DFT results

Crystal, Space group, Case, Functional, Remark, ¹⁷⁷Hf principal hyperfine coupling constant (smallest in magnitude) [MHz], ¹⁷⁷Hf principal hyperfine coupling constant (middle by magnitude) [MHz], ¹⁷⁷Hf A-tensor eigenvalue of largest magnitude [MHz]
monoclinic HfO2, P21/c, "niobium–sulfur defect pair (Nb_Hf–S_O), charge -1, spin 1, on the O site with 3 Hf at a mean 2.08 Å, about C1 symmetry, nucleus: Hf with 7 O at 2.05 to 2.26 Å, 3.31 Å from the atom with the most spin", HSE06 hybrid DFT, hardly checked against measurements for such a metal; the isotropic part lacks core polarization, 4.56, 4.88, 4.92